{"compound": "TiGeO4(010) slab", "space_group": "Cmmm", "system": "9.6 Å slab", "method": "GGA-PBEsol", "CBM depth below vacuum [eV]": 6.70}
{"compound": "magnesium cadmium zinc oxide (Mg2CdZnO4)", "space_group": "R-3m", "system": "(11-20) facet, 7.7 Å slab", "method": "GGA-PBEsol", "CBM depth below vacuum [eV]": 4.17}
{"compound": "WZ InP(10-10) slab", "system": "10.9 Å slab", "method": "GGA-PBE", "CBM depth below vacuum [eV]": 4.19, "lab value": "InP (cubic, F-43m): electron affinity = 4.4 eV"}
{"compound": "ordered Si0.5Ge0.5(001) slab", "space_group": "Pmma", "system": "H-terminated 5.5 Å slab", "method": "DFT-LDA", "CBM depth below vacuum [eV]": 3.55}